{"compound": "CH2CHCH2 loss from Rh(CH2CHCH2)(CO)2* to give Rh(CO)2* and CH2CHCH2* on Rh(211) with a pre-existing adlayer of 1.9 CH2CHCH2 per nm²", "system": "in-plane cell area 1.07 nm²", "method": "rev-vdW-DF2", "remark": "the layer rearranges into a higher form than its reference, and a lower one may exist", "stretched Rh-C bond length in the TS geometry (bond breaking) [Å]": 2.17, "magnitude of the imaginary frequency at the transition state in the rigid-slab approximation [1/cm]": 70, "net QTAIM charge on the adsorbate in the transition state [e]": -0.53, "ZPE difference between transition state and initial state [eV]": -0.03}